Computed values

With HSE06, we obtain for ScAlO3 perovskite (Pnma) a calculated band gap Eg of 6.57 eV.
Calculations on Sc2GeS4 (Pnma) with HSE06 yield a calculated band gap Eg of 1.87 eV.